Computed values

Within DFT-PBEsol, Pt substituting for Ni (next to 8 Ni and 4 Si) in Ni6GaSi (space group P4/mmm) (8.33% Pt) (remark: doubtful) is found to have a DOS near E_F (about ±0.4 eV) of 0.722 states/eV per atom and a spin polarisation in the vicinity of the Fermi level of -14.65 %.

Within DFT-PBE, Bi at the Te position (Bi_Te) in cubic ReTe2 (space group Pa-3) (12.5% Bi substitution) is found to have a DOS near E_F (about ±0.4 eV) of 0.899 states/eV per atom.

Ga at the Co position (Ga_Co) in rhombohedral CoAl (space group R-3m) (1 out of 16) was studied in DFT-PBEsol, where its DOS near E_F (about ±0.4 eV) equals 0.879 states/eV per atom, its spin polarisation in the vicinity of the Fermi level equals -23.24 %, its total magnetic moment per cell equals 7.384 μ_B and its largest local magnetic moment (spin contribution) equals 0.645 μ_B.

Cd at the Al position (Cd_Al) in cubic Fe3AlH (space group Pm-3m) (14.3% Cd substitution) was studied in DFT-PBEsol, where its DOS near E_F (about ±0.4 eV) equals 0.710 states/eV per atom, its spin polarisation in the vicinity of the Fermi level equals -64.64 %, its total magnetic moment per cell equals 43.79 μ_B and its largest local magnetic moment (spin contribution) equals 2.112 μ_B.